Computed values

Within r2SCAN, ZrTiW4 in F-43m is found to have a cell volume per atom of 17.9 Å³/atom.